Crystal; Space group; Functional; BAl3Sb2As2–BIn3Sb2As2 mixing energy (Cmm2 endmembers as reference) [meV per atom]
BAl2InSb2As2; P2; DFT-PBEsol; 9.148